DFT results

Task: estimate the one-shot HSE06 on r²SCAN+rVV10 orbitals and geometries result for a freestanding Hf0.5Zr0.5O2 membrane with (-111) faces and 6 cation layers, derived from the monoclinic P21/c polymorph (Hf and Zr in alternate planes, 2×1 cell, bare, doped with 1 Si for Hf per 88 Å² cell, dopants in the second cation layer) (remark: not checked against measurements).
Answer: E_sol (α-cristobalite in, m-HfO2 out) 2.314 eV per Si